Simulation summary

monoclinic HfO2 (P21/c), Sn on Hf's site next to Zr on Hf's site, charge -1, spin 1/2, about C1 symmetry, nucleus: Hf with 7 O at 2.06 to 2.23 Å, 4.0 Å from the atom with the most spin / DD-PBE0 on HSE06 geometries (remark: this charge is never the stable one) / net spin on the atom (in its Voronoi cell): 0.008 electrons